Calculated properties

With r²SCAN, we obtain for Sc$_2$HfTaN$_4$ (space group No. 123) a computed E$_{gap}$ of 0.00 eV.
Calculations on Sr16AlHf7O32 (space group Pm) with PBE0 yield a computed E$_{gap}$ of 2.56 eV.
Calculations on CuIn$_8$Ga$_7$Al$_{16}$O$_{48}$ (space group No. 3) with HSE yield a computed E$_{gap}$ of 1.65 eV.
With HSE, we obtain for C2S (Ca$_2$SiO$_4$) (space group No. 148) a computed E$_{gap}$ of 5.60 eV.
Calculations on Zr(TeO$_3$)$_2$ (space group No. 4) with r²SCAN yield a computed E$_{gap}$ of 4.36 eV.
Calculations on NaPb$_3$SnV$_3$O$_{12}$ (space group No. 147) with HSE yield a computed E$_{gap}$ of 3.07 eV.
With HSE, we obtain for Cu2Si2O5 (space group P2/c) a computed E$_{gap}$ of 4.00 eV.
With HSE, we obtain for CaB$_2$C$_2$ (space group No. 140) a computed E$_{gap}$ of 1.00 eV.
With HSE06 with spin-orbit coupling, we obtain for YGaO$_3$ (space group No. 62) a computed E$_{gap}$ of 4.73 eV.
With DD-r²SCANH with spin-orbit coupling, we obtain for NaLiSc$_2$Te$_4$ (space group No. 164) a computed E$_{gap}$ of 1.13 eV.
With HSE, we obtain for HfRe2N6 (space group Pbcn) a computed E$_{gap}$ of 1.96 eV.
Calculations on HfZr$_3$Sn$_4$O$_{12}$ (space group No. 7) with G0W0 with spin-orbit coupling yield a computed E$_{gap}$ of 2.57 eV.
With HSE, we obtain for Ho2CrO6 (space group C2/c) (remark: 4f levels left out) a computed E$_{gap}$ of 3.05 eV.
With HSE, we obtain for ordered In$_{0.25}$Ga$_{0.75}$Te (space group No. 143) a computed E$_{gap}$ of 1.48 eV.
Calculations on NiRuSi$_2$ (space group No. 4) with r²SCAN yield a computed E$_{gap}$ of 0.00 eV.
With r²SCAN, we obtain for ZnCo$_2$N$_2$ (space group No. 12) a computed E$_{gap}$ of 0.00 eV.